| Compound | Space group | Case | Functional | Heat of formation [eV/atom] |
|---|---|---|---|---|
| InNiNaF6 | P312 | - | r2SCAN+U | -2.7 |
| Mn3NiY4O12 | P-1 | - | r2SCAN+rVV10 | -3.0 |
| YRu2B2C | I4/mmm | no spin | r²SCAN | -0.4 |
| Ag2RbF7 | C2/c | - | r²SCAN | -1.6 |